Formula & Space group & Case & Theory & Remark & Smallest tin–sulfur separation at maximum stress between atoms that were neighbours at zero strain [Å] & Largest separation of initially neighbouring tin and sulfur atoms at the highest stress reached [Å] \\
\hline
SnS$_2$ & P$\bar{3}$m1 & 1T, tensile strain along [2$\bar{1}$$\bar{1}$0] with all other stresses allowed to relax & r²SCAN+rVV10 & past the first instability in r2SCAN+rVV10 & 2.38 & 2.92 \\